First-principles data

[PBEsol on rescaled r²SCAN geometries] hexagonal elemental ruthenium (P6₃/mmc), interstitial nitrogen atom paired with a substitutional sulfur atom on the ruthenium site, supercell with 96 lattice sites (remark: not checked against measurements; the interaction reaches far, so further shells and periodic images may matter): maximum binding energy among the configurations examined (attraction positive) = 0.939 eV
[HSE06 on r²SCAN geometries] amorphous ternary oxide containing indium and gallium in a mole ratio of 1 to 5, O atom (bonded to 3 Ga; 3.13 Å from the defect) at interstitial H (charge -1; as H on metal; nearest metals Ga at 1.6 Å, Ga at 1.9 Å, Ga at 2.6 Å, Ga at 2.9 Å and Ga at 3.0 Å) (remark: such values missed their lab check; a learned potential made the glass; usually not the lowest form at this charge): oxygen-17 quadrupolar coupling C_Q = 6.53 MHz